First-principles data

HSE06 predicts that CdAlInSe4 (I-4) (remark: doubtful: it includes the strain energy of another functional's geometry) has an excess enthalpy over a mechanical mixture of I4̄ CdAl₂Se₄ and I4̄ CdIn₂Se₄ of 0.855 meV atom⁻¹.